SrRh4Si3 in P4/mmm by DFT-r2SCAN → percent change in lattice parameter a per 1% change in volume 0.17, Δc/c (%) per 1% ΔV/V 0.67
orthorhombic La4 Li1 Ni1 O8 in Cmmm by r²SCAN+U → percent change in lattice parameter a per 1% change in volume 0.36, relative change in lattice constant b (%) for a volume expansion of 1% 0.27, Δc/c (%) per 1% ΔV/V 0.37
paraelectric strontium bismuth tantalum oxide in I4/mmm by DFT-r2SCAN → percent change in lattice parameter a per 1% change in volume 0.17, Δc/c (%) per 1% ΔV/V 0.65
hexagonal LaSeF (lanthanum fluoroselenide) in P6₃/mmc by DFT-r2SCAN → percent change in lattice parameter a per 1% change in volume 0.25, Δc/c (%) per 1% ΔV/V 0.50
tetragonal La1 Mg1 Si2 in I4₁/amd by DFT-r2SCAN → percent change in lattice parameter a per 1% change in volume 0.36, Δc/c (%) per 1% ΔV/V 0.27
orthorhombic zirconium ruthenium phosphide by DFT-r2SCAN → percent change in lattice parameter a per 1% change in volume 0.36, relative change in lattice constant b (%) for a volume expansion of 1% 0.33, Δc/c (%) per 1% ΔV/V 0.31
rhombohedral Sb1 Se3 Si1 in R-3 by r²SCAN+rVV10 → percent change in lattice parameter a per 1% change in volume 0.14, Δc/c (%) per 1% ΔV/V 0.72
hexagonal Eu1 P1 Pd1 in P6₃/mmc by DFT-r2SCAN → percent change in lattice parameter a per 1% change in volume 0.20, Δc/c (%) per 1% ΔV/V 0.60
tetragonal F1 S1 Sm1 in P4/nmm by DFT-r2SCAN → percent change in lattice parameter a per 1% change in volume 0.32, Δc/c (%) per 1% ΔV/V 0.36
Ti₄GeC₃ MAX phase by DFT-r2SCAN → percent change in lattice parameter a per 1% change in volume 0.32, Δc/c (%) per 1% ΔV/V 0.36
orthorhombic Ba1 Nd2 Ni1 O5 in Immm by r²SCAN+U → percent change in lattice parameter a per 1% change in volume 0.30, relative change in lattice constant b (%) for a volume expansion of 1% 0.38, Δc/c (%) per 1% ΔV/V 0.32
hexagonal C1 Ge3 Y5 in P6₃/mcm by DFT-r2SCAN → percent change in lattice parameter a per 1% change in volume 0.28, Δc/c (%) per 1% ΔV/V 0.43
β-hafnium molybdate by DFT-r2SCAN → percent change in lattice parameter a per 1% change in volume -0.03, relative change in lattice constant b (%) for a volume expansion of 1% 0.73, Δc/c (%) per 1% ΔV/V 0.33
perovskite calcium metastannate by DFT-r2SCAN → percent change in lattice parameter a per 1% change in volume 0.28, relative change in lattice constant b (%) for a volume expansion of 1% 0.36, Δc/c (%) per 1% ΔV/V 0.36
monoclinic YS₂ (yttrium disulfide) in C2/m by DFT-r2SCAN → percent change in lattice parameter a per 1% change in volume 0.18, relative change in lattice constant b (%) for a volume expansion of 1% 0.48, Δc/c (%) per 1% ΔV/V 0.33
tetragonal O4 Pd2 Y1 in I4₁/a by DFT-r2SCAN → percent change in lattice parameter a per 1% change in volume 0.39, Δc/c (%) per 1% ΔV/V 0.22